First-principles data

Task: estimate the PBE result for aluminum niobate [Cmc21, orthorhombic] (remark: doubtful: it includes the strain energy of another functional's geometry).
Answer: formation energy -2.54 eV per atom

Q: What does PET-MAD-S 1.6 (machine-learned potential) give for BeCdHgSe3 [P3m1, trigonal]?
A: The formation energy is -0.55 eV per atom.

Q: What does LDA give for Sn6Ge8SiC5 [Pm]?
A: The formation energy is 0.69 eV per atom.

Task: estimate the revPBE result for BaPbZr2O6 [P4/mmm].
Answer: formation energy -2.70 eV per atom